Simulation summary

* bare Si(100), with buckled dimers (p(2×2)) versus amorphous Si2N2O with 1.7 NH2, 3.4 OH and 3.4 NH per nm², initial uptake of Si2H6 with no inhibitor, under 10 Pa of precursor: transition-state theory on optB88-vdW//r2SCAN+rVV10 (no better than guessing on published processes) (remark: r2SCAN+rVV10 missed its lab check on sticking probabilities; first steps on ideal surfaces, not a film's selectivity; one patch of a glass that a learned potential made; the limits are for a further step that takes 1 s or no time; the slab has a lower form; this approach missed its lab check on selectivity) lower bound of the common logarithm of the bare Si to Si2N2O uptake-rate ratio at T = 500 °C 5.7, lower bound of the common logarithm of the bare Si to Si2N2O uptake-rate ratio at T = 600 °C 4.9, upper bound on log10 of the ratio of the uptake rate on bare Si to that on Si2N2O at 500 °C 7.5, upper bound on log10 of the ratio of the uptake rate on bare Si to that on Si2N2O at 600 °C 6.5